- HfZr4O [C2/c, No. 15], element: O: r2SCAN, harmonic r2SCAN rms vibrational amplitude of O per Cartesian direction at 298 K 0.073 Å
- Be32OSe31 [P-43m, No. 215], element: O: r2SCAN, harmonic r2SCAN rms vibrational amplitude of O per Cartesian direction at 298 K 0.077 Å